Simulation summary

G0W0@ωB97X-D3(BJ)//ωB97X-D3(BJ) run on gaseous SiHI, name: iodosilylene (remark: not checked against measurements) finished: binding energy of occupied level 5, counted from the highest, with levels of like energy grouped = 21.5 eV